amorphous form of Ga2O3, metal with a share of the trapped electrons at an O vacancy holding one H (charge -1; with two electrons trapped on metals)
functional: HSE06 on r²SCAN geometries
remark: such values missed their lab check; a learned potential made the glass; some sites aren't minima in HSE06; some sites include a lasting rearrangement of the glass
⁷¹Ga QCC magnitude (C_Q), avg. of 52 sites where the metal is Ga: 26.5 MHz
lowest gallium-71 quadrupolar coupling magnitude C_Q across 52 sites where the atom is gallium: 11.8 MHz
largest absolute ⁷¹Ga NQCC (C_Q) across 52 sites where that atom is Ga: 41.5 MHz
std. dev. (1σ) of abs(C_Q) for ⁷¹Ga over 52 sites where the atom is Ga: 6.5 MHz
mean absolute ⁷¹Ga quadrupolar coupling constant C_Q for the 3 GaO_2H_1 sites: 25.5 MHz
mean magnitude of the ⁷¹Ga quadrupole coupling constant C_Q over the 37 sites bonded to 3 O: 26.8 MHz

amorphous ternary oxide containing indium and gallium in a mole ratio of 1 to 1, metal atom (of those within 4 Å) whose 1s level changes most at an O vacancy (charge +2)
functional: LAK on r²SCAN geometries
remark: such values missed their lab check; a learned potential made the glass; some sites include a lasting rearrangement of the glass
⁷¹Ga QCC magnitude (C_Q), avg. of 11 sites where the metal is Ga: 21.6 MHz
lowest gallium-71 quadrupolar coupling magnitude C_Q across 11 sites where the atom is gallium: 7.9 MHz
largest absolute ⁷¹Ga NQCC (C_Q) across 11 sites where that atom is Ga: 36.0 MHz
std. dev. (1σ) of abs(C_Q) for ⁷¹Ga over 11 sites where the atom is Ga: 9.5 MHz
mean magnitude of the ⁷¹Ga quadrupole coupling constant C_Q over the 5 sites bonded to 4 O: 26.3 MHz
mean magnitude of the ⁷¹Ga quadrupole coupling constant C_Q over the 6 sites bonded to 5 O: 17.7 MHz